According to r2SCAN molecular dynamics, the recoil ejection of NH3 from the surface of NH2/NH-terminated a-Si3N4, reconstructed, then dosed with HF at 5.2 nm⁻² (non-covalently held NH3, kicked as one body along the outward normal with 0.5899 eV, N depth 2.21 Å from the topmost atom, 1.16 nm² cell, 0 K, one trajectory) (remark: may be off, as the trajectory didn't conserve energy well; a learned potential made the glass) has a pull-back force on NH3 at 20.8 fs of 0.17 eV/Å, a pull-back force on NH3 at 41.8 fs of 0.21 eV/Å, a pull-back force on NH3 at 65.8 fs of 0.12 eV/Å, a pull-back force on NH3 at 91.3 fs of 0.08 eV/Å, a pull-back force on NH3 at 119.8 fs of 0.03 eV/Å and a pull-back force on NH3 at 149.8 fs of 0.05 eV/Å.